Simulation summary

We ran r2SCAN+rVV10 with HSE06 band edges on Pnnm In4Se3(010) on top of Pm-3m BaSnO3(100) and found that its band offset VBM(In4Se3) − VBM(BaSnO3) is 3.20 eV and its band offset CBM(In4Se3) − CBM(BaSnO3) is 1.24 eV.
When P4_2/nmc Zn3P2(001) on top of Pm-3m BaSnO3(100) is calculated with r2SCAN+rVV10 with HSE06 band edges, the band offset VBM(Zn3P2) − VBM(BaSnO3) is 2.71 eV and the band offset CBM(Zn3P2) − CBM(BaSnO3) is 1.30 eV.
We ran r2SCAN+rVV10 with HSE06 band edges on C2/c SrGa4O7(100) on top of P4_2/mnm SnO2(101) and found that its band offset VBM(SrGa4O7) − VBM(SnO2) is 0.440 eV and its band offset CBM(SrGa4O7) − CBM(SnO2) is 1.96 eV.
We ran r2SCAN+rVV10 with HSE06 band edges on P2_1/c Bi2O3(010) on top of Cmc2_1 Cs2S3(010), coincidence cell 2 and found that its band offset VBM(Bi2O3) − VBM(Cs2S3) is -1.16 eV and its band offset CBM(Bi2O3) − CBM(Cs2S3) is -0.516 eV.
When Fm-3m Li2O(111) on Pnna BiTaO4(010) is calculated with r2SCAN+rVV10 with HSE06 band edges, the band offset VBM(Li2O) − VBM(BiTaO4) is -0.155 eV and the band offset CBM(Li2O) − CBM(BiTaO4) is 2.30 eV.
We ran r2SCAN+rVV10 with HSE06 band edges on Pmn2_1 Cu2MgSiSe4(010) on top of I-42d CuInS2(101) and found that its band offset VBM(Cu2MgSiSe4) − VBM(CuInS2) is -0.173 eV and its band offset CBM(Cu2MgSiSe4) − CBM(CuInS2) is 0.755 eV.
When Pbam Bi2Al4O9(010) on top of F-43m BP(110) is calculated with r2SCAN+rVV10 with HSE06 band edges, the band offset VBM(Bi2Al4O9) − VBM(BP) is -1.61 eV and the band offset CBM(Bi2Al4O9) − CBM(BP) is 0.296 eV.
When Imm2 SrSi6N8(100) on top of R-3m BaNiF6(11-20) is calculated with r2SCAN+rVV10 with HSE06 band edges, the band offset VBM(SrSi6N8) − VBM(BaNiF6) is 2.72 eV and the band offset CBM(SrSi6N8) − CBM(BaNiF6) is 3.18 eV.
When I4/mmm Ba2ZnN2(110) on top of F-43m InP(110), coincidence cell 2 is calculated with r2SCAN+rVV10 with HSE06 band edges, the band offset VBM(Ba2ZnN2) − VBM(InP) is -0.268 eV and the band offset CBM(Ba2ZnN2) − CBM(InP) is -0.466 eV.
We ran r2SCAN+rVV10 with HSE06 band edges on P4_2/mnm MgH2(100) on top of Fm-3m GeTe(100) and found that its band offset VBM(MgH2) − VBM(GeTe) is -3.37 eV and its band offset CBM(MgH2) − CBM(GeTe) is 1.23 eV.
When R-3m SrCN2(11-20) on top of Pnma Sr2Si(100) is calculated with r2SCAN+rVV10 with HSE06 band edges, the band offset VBM(SrCN2) − VBM(Sr2Si) is -2.73 eV and the band offset CBM(SrCN2) − CBM(Sr2Si) is 0.886 eV.
We ran r2SCAN+rVV10 with HSE06 band edges on C2/m BaBiO3(001) on top of 4H SiC(0001)B, coincidence cell 2 and found that its band offset VBM(BaBiO3) − VBM(SiC) is 0.160 eV and its band offset CBM(BaBiO3) − CBM(SiC) is -2.39 eV.
When Fd-3m La2Hf2O7(110) on top of P2_1/c Ca3WO6(010) is calculated with r2SCAN+rVV10 with HSE06 band edges, the band offset VBM(La2Hf2O7) − VBM(Ca3WO6) is 0.325 eV and the band offset CBM(La2Hf2O7) − CBM(Ca3WO6) is 1.61 eV.
We ran r2SCAN+rVV10 with HSE06 band edges on P6_3mc BeO(10-10) on top of Pnma YAlO3(110) and found that its band offset VBM(BeO) − VBM(YAlO3) is 0.771 eV and its band offset CBM(BeO) − CBM(YAlO3) is 3.01 eV.
We ran r2SCAN+rVV10 with HSE06 band edges on F-43m ZnSe(110) on top of R-3m Ca2PI(10-11) and found that its band offset VBM(ZnSe) − VBM(Ca2PI) is -1.64 eV and its band offset CBM(ZnSe) − CBM(Ca2PI) is -1.62 eV.
We ran r2SCAN+rVV10 with HSE06 band edges on Pnma LaScO3(001) on top of Pm-3m BaSnO3(110) and found that its band offset VBM(LaScO3) − VBM(BaSnO3) is 0.464 eV and its band offset CBM(LaScO3) − CBM(BaSnO3) is 3.72 eV.